DFT results

## Mn₃Ga (Fm-3m, #225)
PET-OMat-S (machine-learned potential) results
volume per atom: 12.1 Å³/atom

## CsZnCuSe₂ (Cmme, #67)
HSE06 hybrid DFT results
volume per atom: 28.5 Å³/atom

## MgZnO2 (R-3m), +1.6% uniaxial strain along [0001]
DFT (PBEsol) results
volume per atom: 9.6 Å³/atom

## TiAuIn₂ (P4/mmm, #123)
HISS+SOC results
volume per atom: 18.8 Å³/atom